Computed values

## non-crystalline In-Ga oxide of metal composition In:Ga = 1:2, Ga atom (bonded to 5 O at 1.88 to 1.99 Å), quenched, defect-free, sample ID 5
r2SCAN meta-GGA results
remark: such values missed their lab check; a learned potential made the glass
⁷¹Ga quadrupole coupling C_Q (eQV_zz/h): 9.4 MHz
EFG tensor asymmetry: 0.28

## amorphous In-Ga oxide (In:Ga = 1:5), Ga atom (bonded to 4 O; 3.59 Å from the defect) (the higher in coupling of 2 such) at an O vacancy holding one H (charge +1; as H on metal; the missing O was bonded to 3 Ga; nearest metals Ga at 1.9 Å, Ga at 2.1 Å, Ga at 2.4 Å, Ga at 3.4 Å and Ga at 3.6 Å)
r2SCAN meta-GGA results
remark: such values missed their lab check; a learned potential made the glass; includes a lasting rearrangement of the glass
⁷¹Ga quadrupole coupling C_Q (eQV_zz/h): 24.1 MHz
EFG tensor asymmetry: 0.34

## amorphous mixed oxide of indium, gallium and zinc in the atomic proportions 2:1:1, Ga atom (with a share of the trapped electrons; neighbours O at 1.99, 2.05, 2.06 and 2.18 Å; nearest metal Ga at 2.64 Å; 1.58 Å from the defect) at an O vacancy with one H 2.1 Å away (charge -1; as H on metal; the missing O was bonded to 2 Ga and 1 Zn; the metals nearest to the vacant site are Ga at 1.6 Å, Zn at 1.9 Å, Ga at 1.9 Å, Ga at 2.7 Å and Zn at 3.4 Å)
LAK on r²SCAN geometries results
remark: such values missed their lab check; a learned potential made the glass; it may ionize in a larger cell; metals trap two of the electrons, and in HSE06 such forms are almost never as stable as charge +1
⁷¹Ga quadrupole coupling C_Q (eQV_zz/h): -16.5 MHz
EFG tensor asymmetry: 0.47

## non-crystalline Ga-Zn oxide of metal composition Ga:Zn = 1:2, Ga atom (bonded to 4 O; 3.03 Å from the defect) at an O vacancy holding two H (charge +2; as one H on metal and a hydroxyl; the missing O was bonded to 1 Ga and 3 Zn; nearest metals Zn at 1.7 Å, Zn at 2.0 Å, Zn at 2.9 Å, Ga at 3.0 Å and Zn at 3.1 Å)
r2SCAN meta-GGA results
remark: such values missed their lab check; a learned potential made the glass; includes a lasting rearrangement of the glass
⁷¹Ga quadrupole coupling C_Q (eQV_zz/h): 16.5 MHz
EFG tensor asymmetry: 0.51

## non-crystalline In-Ga oxide of metal composition In:Ga = 1:1, Ga atom (bonded to 4 O; 2.73 Å from the defect) at interstitial H (charge -1; as a hydroxyl; nearest metals Ga at 2.3 Å, In at 2.6 Å, In at 2.7 Å, Ga at 2.7 Å and Ga at 2.7 Å)
r2SCAN meta-GGA results
remark: such values missed their lab check; a learned potential made the glass; metals trap two of the electrons, and in HSE06 such forms are almost never as stable as charge +1; includes a lasting rearrangement of the glass
⁷¹Ga quadrupole coupling C_Q (eQV_zz/h): 23.9 MHz
EFG tensor asymmetry: 0.76

## amorphous mixed oxide of indium, gallium and zinc in the atomic proportions 2:1:2, Ga atom (bonded to 4 O; 2.93 Å from the defect) at an O vacancy holding two H (charge +2; as one H on metal and a hydroxyl; the missing O was bonded to 1 In, 1 Ga and 1 Zn; nearest metals Ga at 1.7 Å, In at 2.3 Å, Zn at 2.4 Å, In at 3.3 Å and Zn at 3.4 Å)
r2SCAN meta-GGA results
remark: such values missed their lab check; a learned potential made the glass; the sign means little, as η is near 1
⁷¹Ga quadrupole coupling C_Q (eQV_zz/h): 12.2 MHz
EFG tensor asymmetry: 0.90

## amorphous mixed oxide of indium, gallium and zinc in the atomic proportions 5:1:6, Ga atom (bonded to 4 O at 1.82 to 1.91 Å), quenched, defect-free, sample ID 7
r2SCAN meta-GGA results
remark: such values missed their lab check; a learned potential made the glass
⁷¹Ga quadrupole coupling C_Q (eQV_zz/h): -16.3 MHz
EFG tensor asymmetry: 0.44

## amorphous mixed oxide of indium, gallium and zinc in the atomic proportions 2:3:1, Ga atom (bonded to 5 O; 3.98 Å from the defect) at interstitial H (charge -1; as H on metal; nearest metals Ga at 1.7 Å, Zn at 1.8 Å, Ga at 2.7 Å, Ga at 3.1 Å and In at 3.2 Å)
HSE06 on r²SCAN geometries results
remark: such values missed their lab check; a learned potential made the glass; usually not the lowest form at this charge; the sign means little, as η is near 1
⁷¹Ga quadrupole coupling C_Q (eQV_zz/h): 7.1 MHz

## amorphous mixed oxide of indium, gallium and zinc in the atomic proportions 1:2:1, Ga atom (bonded to 4 O; 3.71 Å from the defect) at an O vacancy holding one H (charge -1; as H on metal; the missing O was bonded to 1 In, 1 Ga and 1 Zn; nearest metals Ga at 1.8 Å, Zn at 2.1 Å, In at 2.6 Å, Zn at 3.0 Å and Ga at 3.2 Å)
r2SCAN meta-GGA results
remark: such values missed their lab check; a learned potential made the glass; it may ionize in a larger cell; metals trap two of the electrons, and in HSE06 such forms are almost never as stable as charge +1; the sign means little, as η is near 1
⁷¹Ga quadrupole coupling C_Q (eQV_zz/h): -17.1 MHz
EFG tensor asymmetry: 0.90

## non-crystalline Ga-Zn oxide of metal composition Ga:Zn = 5:1, Ga atom (bonded to 5 O; 2.89 Å from the defect) at an O vacancy with one H 2.9 Å away (charge -1; as H on metal; the missing O was bonded to 3 Ga; the metals nearest to the vacant site are Ga at 1.6 Å, Ga at 1.6 Å, Ga at 2.1 Å, Ga at 3.4 Å and Ga at 3.4 Å)
LAK on r²SCAN geometries results
remark: such values missed their lab check; a learned potential made the glass; metals trap two of the electrons
⁷¹Ga quadrupole coupling C_Q (eQV_zz/h): -18.4 MHz

## amorphous mixed oxide of indium, gallium and zinc in the atomic proportions 3:2:1, Ga atom (with a share of the trapped electrons; neighbours O at 1.85, 1.90 and 1.91 Å; nearest metal Ga at 2.38 Å; 1.56 Å from the defect) at an O vacancy holding one H (charge -1; as H on metal; the missing O was bonded to 2 In and 2 Ga; nearest metals Ga at 1.6 Å, Ga at 1.7 Å, In at 2.5 Å, In at 2.9 Å and In at 3.5 Å)
HSE06 on r²SCAN geometries results
remark: such values missed their lab check; a learned potential made the glass; metals trap two of the electrons, and in HSE06 such forms are almost never as stable as charge +1; includes a lasting rearrangement of the glass
⁷¹Ga quadrupole coupling C_Q (eQV_zz/h): 21.8 MHz
EFG tensor asymmetry: 0.56

## Ga2O3 (amorphous), Ga atom (bonded to 4 O at 1.85 to 1.87 Å), quenched, defect-free, sample ID 6
r2SCAN meta-GGA results
remark: such values missed their lab check; a learned potential made the glass; the sign means little, as η is near 1
⁷¹Ga quadrupole coupling C_Q (eQV_zz/h): 18.1 MHz
EFG tensor asymmetry: 0.99